First-principles data

| crystal | case | theory | avg. bond length (stretching bonds) [Å] |
|---|---|---|---|
| low-cristobalite SiO2(101) (single-silanol coverage: 4.9 nm⁻²) | band of the Si-O stretch of OH bonded to Si (mixed with the bend of OH bonded to Si; motion of the slab's own bonds; 5 modes per cell) at the reacting site before the step O-H* + Si(nPr)Cl3 → O-SiCl3* + C3H8, 1.6 nm² cell | DFT (PBEsol) | 1.641 |